{"formula": "B1 magnesium monoxide", "case": "sodium-nitrogen pair (Na_Mg–N_O), charge 0, spin 1, about C2v symmetry, nucleus: Mg with 5 O at 2.02 to 2.12 Å and 1 N at 2.22 Å, 2.22 Å from the atom with the most spin, mean of 4 alike", "xc": "r2SCAN on HSE06 geometries", "remark": "the isotropic part lacks core polarization", "A_iso(²⁵Mg) [MHz]": 1.89, "b(²⁵Mg) = (A∥ − a)/2 [MHz]": -0.45}
{"formula": "4H-carborundum", "case": "magnesium-magnesium pair (Mg_Si–Mg_Si), 4H polytype, charge 0, spin 2, on the hexagonal site of Si and the quasi-cubic site of Si, about C1 symmetry, nucleus: Mg with 4 C at 2.05 to 2.15 Å, part of the defect, 2.09 Å from the atom with the most spin", "xc": "DD-PBE0 on HSE06 geometries", "remark": "a state with opposed spins is lower; the ground state is unsure; the isotropic part lacks core polarization", "A_iso(²⁵Mg) [MHz]": 2.77, "b(²⁵Mg) = (A∥ − a)/2 [MHz]": -0.63}